Relaxed structures from a DFT study of these cases:
- HfCl4 adsorbed on a full inhibitor layer of (dimethylamino)trimethylsilane (bound by SiMe3(NMe2) → SiC3H9* + C2H6N*; 1.1 per nm²) on Ru(0001), with a quarter layer of O in hcp hollows (2×2)
- the reaction HfCl4 → HfCl3* + Cl* at a full inhibitor layer of (dimethylamino)trimethylsilane (bound by SiMe3(NMe2) → SiC3H9* + C2H6N*; 1.1 per nm²) on Ru(0001), with a quarter layer of O in hcp hollows (2×2)
- HfCl4 adsorbed on a full inhibitor layer of (dimethylamino)trimethylsilane (bound by SiMe3(NMe2) → SiC3H9* + C2H6N*; 1.1 per nm²), less one molecule per cell, on Ru(0001), with a quarter layer of O in hcp hollows (2×2)
- the reaction HfCl4 → HfCl3* + Cl* at a full inhibitor layer of (dimethylamino)trimethylsilane (bound by SiMe3(NMe2) → SiC3H9* + C2H6N*; 1.1 per nm²), less one molecule per cell, on Ru(0001), with a quarter layer of O in hcp hollows (2×2)

They can include metastable forms and reference structures, such as a clean host or a free molecule. Learned potentials proposed many of the starting structures, and made any amorphous part.

A slab (C5Cl4H15HfNO7Ru112Si), relaxed in r2SCAN+rVV10 with the first 56 atoms held:
146
Lattice="14.2712 0 0 -7.1356 12.3592 0 0 0 25" pbc="T T F"
Ru 4.077 0.589 6
Ru 11.213 0.589 6
Ru -0.51 1.471 6
Ru 6.626 1.471 6
Ru 2.039 2.354 6
Ru 9.174 2.354 6
Ru 4.587 3.237 6
Ru 11.723 3.237 6
Ru 0 4.12 6
Ru 7.136 4.12 6
Ru 2.548 5.003 6
Ru 9.684 5.003 6
Ru -2.039 5.885 6
Ru 5.097 5.885 6
Ru 0.51 6.768 6
Ru 7.645 6.768 6
Ru -4.078 7.651 6
Ru 3.058 7.651 6
Ru -1.529 8.534 6
Ru 5.607 8.534 6
Ru 1.019 9.417 6
Ru 8.155 9.417 6
Ru -3.568 10.299 6
Ru 3.568 10.299 6
Ru -1.019 11.182 6
Ru 6.116 11.182 6
Ru -5.606 12.065 6
Ru 1.529 12.065 6
Ru 5.606 0.294 8.126
Ru 12.742 0.294 8.126
Ru 1.019 1.177 8.126
Ru 8.155 1.177 8.126
Ru 3.568 2.06 8.126
Ru 10.703 2.06 8.126
Ru -1.019 2.943 8.126
Ru 6.116 2.943 8.126
Ru 1.529 3.826 8.126
Ru 8.665 3.826 8.126
Ru 4.078 4.708 8.126
Ru 11.213 4.708 8.126
Ru -0.51 5.591 8.126
Ru 6.626 5.591 8.126
Ru 2.039 6.474 8.126
Ru 9.174 6.474 8.126
Ru -2.549 7.357 8.126
Ru 4.587 7.357 8.126
Ru 0 8.239 8.126
Ru 7.136 8.239 8.126
Ru -4.587 9.122 8.126
Ru 2.548 9.122 8.126
Ru -2.039 10.005 8.126
Ru 5.097 10.005 8.126
Ru 0.51 10.888 8.126
Ru 7.645 10.888 8.126
Ru -4.077 11.771 8.126
Ru 3.058 11.771 8.126
Ru 4.081 0.59 10.231
Ru 11.224 0.612 10.24
Ru 6.646 1.449 10.246
Ru -0.007 4.112 10.215
Ru 5.088 5.894 10.221
Ru -4.078 7.655 10.224
Ru 1.019 9.416 10.24
Ru 3.569 10.269 10.237
Ru 6.119 11.18 10.245
Ru -5.604 12.047 10.249
Ru -0.517 1.481 10.263
Ru 2.044 2.368 10.266
Ru 9.176 2.355 10.254
Ru 11.739 3.207 10.273
Ru 4.553 3.251 10.256
Ru 7.16 4.159 10.264
Ru 2.548 4.97 10.275
Ru 9.659 4.991 10.265
Ru -2.021 5.901 10.272
Ru 0.481 6.766 10.27
Ru 7.629 6.753 10.266
Ru 3.085 7.669 10.272
Ru -1.529 8.512 10.27
Ru 5.593 8.525 10.256
Ru 8.168 9.425 10.261
Ru -3.589 10.299 10.281
Ru -1.006 11.183 10.276
Ru 1.511 12.058 10.287
Ru 6.095 2.939 12.244
Ru 5.589 0.313 12.289
Ru 12.72 0.315 12.338
Ru 1 1.135 12.272
Ru 11.212 4.699 12.27
Ru 2.04 6.469 12.267
Ru 9.144 6.465 12.307
Ru -0.049 8.142 12.346
Ru 7.112 8.291 12.277
Ru 2.637 9.076 12.35
Ru 5.087 10 12.332
Ru 7.69 10.868 12.303
Ru -4.121 11.756 12.345
Ru 3.144 11.753 12.268
Ru 8.129 1.129 12.365
Ru 3.523 2.147 12.355
Ru 10.796 2.066 12.361
Ru -1.082 2.866 12.368
Ru 1.602 3.799 12.375
Ru 3.998 4.65 12.359
Ru -0.55 5.67 12.365
Ru -2.459 7.322 12.355
Ru 4.555 7.447 12.367
Ru -4.639 9.228 12.365
Ru -2.048 9.998 12.357
Ru 0.501 10.953 12.392
Ru 8.621 3.937 12.454
Ru 6.696 5.589 12.463
O 9.223 2.339 13.514
O -0.006 4.114 13.495
O 4.988 5.905 13.533
O -4.077 7.684 13.484
O 1.049 9.34 13.472
O 4.023 0.692 13.771
O 4.574 11.469 13.842
N 7.568 4.644 14.131
H 6.136 2.971 14.195
Cl 0.23 12.191 14.557
H 8.882 6.208 14.724
C 6.751 3.66 14.834
Cl -1.811 9.513 14.811
Hf -2.445 11.84 15.144
C 8.256 5.432 15.163
H 7.378 2.99 15.431
H 6.011 4.156 15.47
Si 4.514 11.453 15.531
H 3.761 9.104 15.637
H 2.377 10.201 15.598
H 9.983 0.921 15.676
H 11.631 1.558 15.664
H 6.664 10.252 15.676
H 8.89 4.774 15.768
H 7.517 5.913 15.814
H 6.906 11.996 15.756
C 10.996 0.755 16.049
C 3.381 10.061 16.007
Cl -4.506 11.22 16.058
C 6.26 11.18 16.09
Cl 5.35 0.893 16.904
H 10.974 0.838 17.139
H 3.293 9.988 17.094
H 6.337 11.122 17.179

A slab (C5Cl4H15HfNO7Ru112Si), relaxed in r2SCAN+rVV10 with the first 56 atoms held:
146
Lattice="14.2712 0 0 -7.1356 12.3592 0 0 0 25" pbc="T T F"
Ru 4.077 0.589 6
Ru 11.213 0.589 6
Ru -0.51 1.471 6
Ru 6.626 1.471 6
Ru 2.039 2.354 6
Ru 9.174 2.354 6
Ru 4.587 3.237 6
Ru 11.723 3.237 6
Ru 0 4.12 6
Ru 7.136 4.12 6
Ru 2.548 5.003 6
Ru 9.684 5.003 6
Ru -2.039 5.885 6
Ru 5.097 5.885 6
Ru 0.51 6.768 6
Ru 7.645 6.768 6
Ru -4.078 7.651 6
Ru 3.058 7.651 6
Ru -1.529 8.534 6
Ru 5.607 8.534 6
Ru 1.019 9.417 6
Ru 8.155 9.417 6
Ru -3.568 10.299 6
Ru 3.568 10.299 6
Ru -1.019 11.182 6
Ru 6.116 11.182 6
Ru -5.606 12.065 6
Ru 1.529 12.065 6
Ru 5.606 0.294 8.126
Ru 12.742 0.294 8.126
Ru 1.019 1.177 8.126
Ru 8.155 1.177 8.126
Ru 3.568 2.06 8.126
Ru 10.703 2.06 8.126
Ru -1.019 2.943 8.126
Ru 6.116 2.943 8.126
Ru 1.529 3.826 8.126
Ru 8.665 3.826 8.126
Ru 4.078 4.708 8.126
Ru 11.213 4.708 8.126
Ru -0.51 5.591 8.126
Ru 6.626 5.591 8.126
Ru 2.039 6.474 8.126
Ru 9.174 6.474 8.126
Ru -2.549 7.357 8.126
Ru 4.587 7.357 8.126
Ru 0 8.239 8.126
Ru 7.136 8.239 8.126
Ru -4.587 9.122 8.126
Ru 2.548 9.122 8.126
Ru -2.039 10.005 8.126
Ru 5.097 10.005 8.126
Ru 0.51 10.888 8.126
Ru 7.645 10.888 8.126
Ru -4.077 11.771 8.126
Ru 3.058 11.771 8.126
Ru 4.095 0.605 10.186
Ru 9.18 2.355 10.225
Ru -0.005 4.111 10.218
Ru 5.089 5.894 10.223
Ru -4.078 7.651 10.235
Ru 1.021 9.414 10.221
Ru -3.588 10.293 10.242
Ru 3.566 10.267 10.244
Ru 11.223 0.614 10.253
Ru 6.648 1.443 10.265
Ru -0.52 1.477 10.282
Ru 2.044 2.361 10.277
Ru 11.737 3.215 10.281
Ru 4.558 3.253 10.261
Ru 7.163 4.153 10.268
Ru 2.552 4.97 10.279
Ru 9.656 4.99 10.269
Ru -2.019 5.906 10.275
Ru 0.48 6.773 10.278
Ru 7.627 6.752 10.27
Ru 3.078 7.666 10.278
Ru -1.523 8.514 10.282
Ru 5.587 8.525 10.257
Ru 8.162 9.425 10.259
Ru -0.999 11.196 10.277
Ru 6.119 11.179 10.259
Ru -5.615 12.052 10.254
Ru 1.509 12.063 10.287
Ru -4.066 11.769 12.235
Ru 5.678 0.284 12.346
Ru 12.686 0.312 12.332
Ru 1.017 1.154 12.334
Ru 3.549 2.13 12.34
Ru 6.104 2.929 12.257
Ru 11.209 4.705 12.276
Ru 2.036 6.471 12.274
Ru 9.145 6.453 12.309
Ru 7.101 8.269 12.271
Ru -4.608 9.181 12.332
Ru -2.061 10.022 12.325
Ru 5.061 9.999 12.327
Ru 7.691 10.844 12.343
Ru 3.122 11.752 12.272
Ru 8.105 1.099 12.365
Ru 10.774 2.07 12.365
Ru -1.097 2.873 12.367
Ru 1.617 3.807 12.369
Ru 4.003 4.647 12.361
Ru -0.546 5.677 12.366
Ru -2.442 7.326 12.365
Ru 4.545 7.449 12.37
Ru -0.05 8.167 12.367
Ru 2.611 9.081 12.36
Ru 0.484 10.973 12.377
Ru 8.628 3.917 12.468
Ru 6.7 5.575 12.461
O 9.184 2.278 13.534
O -0.004 4.12 13.481
O 4.998 5.904 13.528
O -4.056 7.657 13.488
O 1.011 9.421 13.502
O 4.046 0.588 13.726
O 4.554 11.444 13.875
N 7.563 4.637 14.135
H 6.337 2.816 14.2
H 8.833 6.235 14.731
Cl 1.181 1.315 14.802
C 6.72 3.665 14.827
Cl -2.406 10.112 14.814
Cl 8.055 10.282 14.835
Hf -4.265 11.831 14.924
C 8.209 5.457 15.169
H 5.853 4.153 15.28
H 1.726 11.149 15.289
H 9.362 0.489 15.371
H 3.756 8.913 15.503
Si 4.192 11.345 15.526
H 7.301 3.136 15.592
H 8.836 4.823 15.805
H 7.443 5.938 15.788
H 5.466 9.238 15.814
C 2.417 11.847 15.769
H 12.379 1.166 15.99
C 4.449 9.573 16.032
C 12.454 0.161 16.416
H 6.362 12.212 16.357
H 2.182 11.862 16.838
Cl 3.452 0.002 17.137
H 4.275 9.451 17.104
H 12.178 0.225 17.472

A slab (C5Cl4H15HfNO7Ru112Si), relaxed in r2SCAN+rVV10 with the first 56 atoms held:
146
Lattice="14.2712 0 0 -7.1356 12.3592 0 0 0 25" pbc="T T F"
Ru 4.077 0.589 6
Ru 11.213 0.589 6
Ru -0.51 1.471 6
Ru 6.626 1.471 6
Ru 2.039 2.354 6
Ru 9.174 2.354 6
Ru 4.587 3.237 6
Ru 11.723 3.237 6
Ru 0 4.12 6
Ru 7.136 4.12 6
Ru 2.548 5.003 6
Ru 9.684 5.003 6
Ru -2.039 5.885 6
Ru 5.097 5.885 6
Ru 0.51 6.768 6
Ru 7.645 6.768 6
Ru -4.078 7.651 6
Ru 3.058 7.651 6
Ru -1.529 8.534 6
Ru 5.607 8.534 6
Ru 1.019 9.417 6
Ru 8.155 9.417 6
Ru -3.568 10.299 6
Ru 3.568 10.299 6
Ru -1.019 11.182 6
Ru 6.116 11.182 6
Ru -5.606 12.065 6
Ru 1.529 12.065 6
Ru 5.606 0.294 8.126
Ru 12.742 0.294 8.126
Ru 1.019 1.177 8.126
Ru 8.155 1.177 8.126
Ru 3.568 2.06 8.126
Ru 10.703 2.06 8.126
Ru -1.019 2.943 8.126
Ru 6.116 2.943 8.126
Ru 1.529 3.826 8.126
Ru 8.665 3.826 8.126
Ru 4.078 4.708 8.126
Ru 11.213 4.708 8.126
Ru -0.51 5.591 8.126
Ru 6.626 5.591 8.126
Ru 2.039 6.474 8.126
Ru 9.174 6.474 8.126
Ru -2.549 7.357 8.126
Ru 4.587 7.357 8.126
Ru 0 8.239 8.126
Ru 7.136 8.239 8.126
Ru -4.587 9.122 8.126
Ru 2.548 9.122 8.126
Ru -2.039 10.005 8.126
Ru 5.097 10.005 8.126
Ru 0.51 10.888 8.126
Ru 7.645 10.888 8.126
Ru -4.077 11.771 8.126
Ru 3.058 11.771 8.126
Ru 4.079 0.584 10.228
Ru 11.216 0.613 10.239
Ru 9.181 2.354 10.224
Ru -0.009 4.112 10.224
Ru -2.021 5.909 10.247
Ru 5.089 5.892 10.229
Ru -4.078 7.656 10.232
Ru 1.022 9.407 10.22
Ru 3.564 10.269 10.242
Ru 6.121 11.17 10.242
Ru -5.598 12.05 10.241
Ru 6.645 1.442 10.27
Ru -0.526 1.484 10.253
Ru 2.049 2.365 10.261
Ru 4.557 3.245 10.273
Ru 11.725 3.211 10.256
Ru 7.168 4.157 10.266
Ru 2.54 4.976 10.293
Ru 9.662 4.993 10.268
Ru 0.489 6.761 10.29
Ru 7.635 6.752 10.268
Ru 3.074 7.662 10.272
Ru -1.522 8.504 10.276
Ru 5.591 8.525 10.257
Ru 8.165 9.421 10.251
Ru -3.587 10.308 10.278
Ru -1 11.201 10.274
Ru 1.507 12.064 10.273
Ru 12.685 0.302 12.291
Ru 0.985 1.151 12.284
Ru -1.1 2.872 12.339
Ru 6.116 2.938 12.257
Ru 11.227 4.703 12.26
Ru 9.158 6.465 12.318
Ru 7.115 8.286 12.274
Ru 2.616 9.102 12.348
Ru -4.601 9.187 12.341
Ru -2.036 10.006 12.275
Ru 5.06 9.996 12.327
Ru 7.694 10.865 12.314
Ru 3.12 11.761 12.267
Ru 5.719 0.278 12.357
Ru 8.116 1.098 12.358
Ru 10.771 2.073 12.359
Ru 3.541 2.153 12.358
Ru 1.593 3.785 12.369
Ru 4.011 4.642 12.364
Ru -0.56 5.642 12.371
Ru 2.031 6.469 12.386
Ru -2.446 7.339 12.368
Ru 4.574 7.45 12.355
Ru -0.071 8.171 12.369
Ru 0.479 10.977 12.365
Ru -4.124 11.716 12.395
Ru 8.639 3.909 12.465
Ru 6.727 5.577 12.453
O 4.138 0.635 13.481
O 9.2 2.276 13.543
O 5.039 5.894 13.504
O -4.036 7.678 13.512
O 0.997 9.423 13.481
O -0.061 4.03 13.699
O 4.579 11.486 13.846
N 7.593 4.643 14.133
H 6.173 2.962 14.215
Cl -5.931 12.15 14.307
H 8.94 6.185 14.715
C 6.752 3.685 14.845
Cl 2.475 7.034 14.856
Hf 0.987 5.149 14.959
C 8.283 5.437 15.158
H 5.992 4.206 15.436
H 7.366 3.044 15.487
Si 4.434 11.591 15.525
H 2.039 12.181 15.482
H 11.537 1.698 15.564
H 2.242 10.427 15.56
H 13.197 1.098 15.671
H 8.89 4.778 15.791
H 7.545 5.953 15.783
H 5.106 9.247 15.865
H 6.515 10.316 15.915
C 2.633 11.378 15.931
C 12.172 0.925 16.008
Cl 2.155 3.558 16.201
C 5.471 10.215 16.222
Cl -0.763 5.956 16.27
H 2.472 11.408 17.012
H 12.148 1.056 17.093
H 5.438 10.205 17.314
